{"compound": "gaseous Co(CF3)(CO)3", "system": "name: tricarbonyl(trifluoromethyl)cobalt", "method": "B2GP-PLYP-D3(BJ)//ωB97X-D3(BJ)", "remark": "not checked against measurements; the double hybrid and the other functionals disagree; a ground state's spin is unsure; spin-contaminated", "electron affinity E(optimized neutral) − E(optimized anion) [eV]": 1.42}